DFT results

| compound | space group | case | theory | incompressibility [GPa] | lab value |
|---|---|---|---|---|---|
| bcc molybdenum | - | - | r²SCAN | 273 | bulk modulus 272 GPa |
| Ga₂Al₃BAs₆ | P3m1 | - | PET-OMAD-S (machine-learned potential) | 74 | - |
| Ge₁₁Si | Cm | - | PBEsol | 71 | - |
| Li₃CaMnP₃ | R-3 | - | PET-OMat-S (machine-learned potential) | 45 | - |
| Cs₂LiInI₆ | P4/mmm | - | MACE-MPA-0 (machine-learned potential) | 11 | - |
| lithium zinc arsenide | F-43m | on the lattice of LiZnP | MACE-MPA-0 (machine-learned potential) | 88 | - |
| B4P3N | P-43m | - | PBE+D3 | 191 | - |
| RuAl₅ | R-3c | - | PET-OMat-S (machine-learned potential) | 110 | - |
| Al₃GaSe₆ | R3 | - | MACE-MPA-0 (machine-learned potential) | 66 | - |
| Sn2GeSiN4 | Cm | - | PET-OMat-S (machine-learned potential) | 111 | - |
| In₂GaAlSb₄ | P-4m2 | - | MACE-MPA-0 (machine-learned potential) | 45 | - |
| sodium chloride | P6₃/mmc | - | PBEsol | 20 | NaCl (NaCl structure, Fm-3m): bulk modulus 24 GPa (298 K, adiabatic) |
| ScZn3C2 | P6/mmm | - | PET-OMat-S (machine-learned potential) | 125 | - |
| Sc₄YN₅ | C2/m | - | PBE | 186 | - |
| Si7Ge | P-43m | - | LDA | 94 | - |
| CdZn5STe5 | P3m1 | - | SevenNet-l3i5 (machine-learned potential) | 43 | - |